With r2SCAN meta-GGA, we obtain for the (11-20) surface of Hf4Sb2AsP in P-3m1 (9.5 Å film) a calculated band gap of 0.00 eV.
With HSE06+D3(BJ), we obtain for VSn2S5Se in Cm (remark: doubtful) a calculated band gap of 0.40 eV.
With r2SCAN meta-GGA, we obtain for the (010) facet of Co2PtNi3 intermetallic in Amm2 (3.9-Å-thick slab) a calculated band gap of 0.00 eV.
With optB86b-vdW, we obtain for a two-dimensional crystal of TaSn3S6Se2 in Pm (1-layer-thick film) a calculated band gap of 0.00 eV.
Calculations on ordered Al0.25In0.75Se in Cm with DFT-LDA yield a calculated band gap of 0.50 eV.
With MGGAC, we obtain for Rb2AuCuTe2 (rubidium gold copper telluride) in C2/m a calculated band gap of 1.92 eV.
With v2-sregTM, we obtain for V2MoO6 (vanadium molybdenum oxide) in P42/mnm a calculated band gap of 0.00 eV.
Calculations on PtSi2 (platinum silicide) in Pnnm with HSE06 hybrid DFT yield a calculated band gap of 0.00 eV.
With HSE06 hybrid DFT, we obtain for the (101) facet of Sc2As (scandium arsenide) in P4/nmm (13.9-Å-thick slab) a calculated band gap of 0.00 eV.
Calculations on a slab model of the (001) surface of HfTaSi (hafnium tantalum silicide) (thickness ≈ 7 Å, indices referred to the ordered cell, Nb substituted for the outermost Hf) with r2SCAN meta-GGA yield a calculated band gap of 0.00 eV.
Calculations on the (100) facet of Ca4Zn3In intermetallic in I4/mmm (7.8-Å-thick slab) with GGA-PBEsol yield a calculated band gap of 0.00 eV.
With GGA-PBEsol, we obtain for Ba2Sr2Au4AsP3 in C2 (remark: doubtful: it relaxed to a cell whose proportions differ from the given one's by over 8%) a calculated band gap of 0.00 eV.
Calculations on a two-dimensional crystal of La2PbI2 (lanthanum lead iodide) in P-3m1 (1-layer-thick film) with optB86b-vdW yield a calculated band gap of 0.25 eV.
With HISS, we obtain for the (110) facet of VMo3 intermetallic in Fm-3m (4.4-Å-thick slab) a calculated band gap of 0.00 eV.
Calculations on PtZn7Ag intermetallic in Fmm2 with HSE06 hybrid DFT yield a calculated band gap of 0.00 eV.
With HSE06 hybrid DFT, we obtain for a slab model of the (101) surface of Ca3W2N6 (calcium tungsten nitride) (thickness ≈ 8 Å, indices referred to the ordered cell, P substituted for the outermost N) a calculated band gap of 1.36 eV.
Calculations on W2Mo13 intermetallic in P-1 with HSE06 hybrid DFT yield a calculated band gap of 0.00 eV.
With GGA-PBEsol, we obtain for Mg3Sc3CuGe2 (magnesium scandium copper germanide) in P-62m a calculated band gap of 0.00 eV.
Calculations on the (11-20) facet of AgInSn intermetallic in R3m (6.7-Å-thick slab) with r2SCAN+SOC yield a calculated band gap of 0.00 eV.
With HSE12, we obtain for Co4NiIn5 in P4/mmm a calculated band gap of 0.00 eV.
Calculations on the (110) facet of ScTi4Ir5 intermetallic in P4/mmm (6.2-Å-thick slab) with HSE06 hybrid DFT yield a calculated band gap of 0.00 eV.
With HSE06 hybrid DFT, we obtain for Sr2Zn2HgAl intermetallic in P-6m2 a calculated band gap of 0.00 eV.
Calculations on the (10-11) facet of V4Cr intermetallic in R-3m (10.3-Å-thick slab) with GGA-PBEsol yield a calculated band gap of 0.00 eV.
Calculations on the (110) surface of Rh3Cu7 in C2/m (10.5 Å film) with HSE06 hybrid DFT yield a calculated band gap of 0.00 eV.
Calculations on a two-dimensional crystal of InGaSe3 (indium gallium selenide) in P21/m (4-layer slab) with HSE06+D3(BJ) yield a calculated band gap of 1.81 eV.
With HISS, we obtain for the (10-11) facet of Nb6Cu7 intermetallic in R-3m (8.4-Å-thick slab) a calculated band gap of 0.00 eV.
With r2SCAN meta-GGA, we obtain for the (101) facet of Rh5Cu intermetallic in P4/mmm (7.8-Å-thick slab) a calculated band gap of 0.00 eV.
With HISS, we obtain for the (010) facet of In2AlNP2 in Imm2 (7.9-Å-thick slab) a calculated band gap of 1.17 eV.
With HISS, we obtain for Cs2BiF6 in P-3m1 a calculated band gap of 0.00 eV.
Calculations on the (100) facet of YSc2N3 (yttrium scandium nitride) in Pmmn (8.1-Å-thick slab) with HISS yield a calculated band gap of 1.24 eV.
Calculations on a slab model of the (010) surface of TaWSi (tantalum tungsten silicide) (~9 Å thick ({100} of the parent tetragonal lattice), outermost Ta replaced by Zr) with r2SCAN meta-GGA yield a calculated band gap of 0.00 eV.
With r2SCAN meta-GGA, we obtain for the (11-20) facet of TbGa2 intermetallic in P6/mmm (4.2-Å-thick slab) (remark: doubtful: the cell isn't fully relaxed) a calculated band gap of 0.00 eV.